* TiGaCl6 in R3, 2D slab, 1L nanosheet: LDA ionization potential 5.61 eV
* Cd2Zn4S3Te2Se in Cm: PW91 (remark: doubtful: it includes the strain energy of another functional's geometry) energy relative to the composition-weighted average of Cd2Zn4S3Te3 and Cd2Zn4S3Se3 in their Cm forms 23.08 meV/atom
* B2 HfCo, W(Hf), 1 of 16 replaced: PBEsol (remark: not the ground state; doubtful) total magnetic moment per cell 10.24 Bohr magnetons
* ScAlO3 in R-3, V(O)^{0}, relative to the pure elements, supercell of 40 atoms: r²SCAN (remark: doubtful: it includes the strain energy of another functional's geometry) formation energy E_f 7.26 eV
* Hf2CN in P4/mmm: SevenNet-0 (machine-learned potential) bulk elastic modulus 256 GPa
* Cd2AsBr in P3m1, Sb(Cd) (4-fold site), 1 of 18 replaced: PBE0 (remark: doubtful) total magnetic moment per cell 1 Bohr magnetons
* PdTeSe in P3m1: rVV10 density of electronic states g(E) within roughly 0.4 eV on either side of the Fermi level 0.407 states/eV per atom
* diamond (C), (111) surface, slab thickness 6.2 Å, H-passivated: PBEsol nucleus-to-nucleus film thickness excluding hydrogen atoms 4.574 Å, shortest distance between non-H atoms 1.530 Å
* (110) SnSeS surface in Imma, 10.8 Å thick film: HSE06@PBE E_vac − E_CBM 5.13 eV
* SnSi5 in I-4m2: PBEsol a-axis lattice constant 3.968 Å, c-axis length 16.89 Å, volumetric mass density 3.235 g/cm3, average nearest-neighbor distance 2.405 Å, shortest distance between non-H atoms 2.376 Å
* ScZnInO4 in R3m: HSE06 calculated direct band gap 3.523 eV
* InGa2Al2P5 in Cm: GFN1-xTB (tight binding) speed of sound (shear waves, polycrystal) 3.271 km s⁻¹, Debye temperature from elastic constants 384.1 K
* (101) Hf2N2O surface in I4/mmm, 7.4 Å thick film: r²SCAN E_vac − E_CBM 2.18 eV
* (11-20) ordered Ge0.5SiSn0.5C surface in P3m1, 6.9 Å thick film: LDA (remark: doubtful: the gap is so narrow that the bands may be crossed or inverted) calculated direct band gap 0.191 eV
* SnPtS4 in P2/m: PBE+D3(BJ) direction-averaged hole mass mh (harmonic mean) 0.496 m_e, arithmetic mean of the Voigt and Reuss shear moduli 30.33 GPa, E_Hill 74.41 GPa, Poisson's ratio (Voigt–Reuss–Hill average) 0.227
* SnF4 in I4/mmm, Ga(Sn), 1 of 5 replaced: r²SCAN+D3(BJ) calculated largest energy gap near the Fermi level 4.352 eV, calculated HOMO-LUMO gap 0.000 eV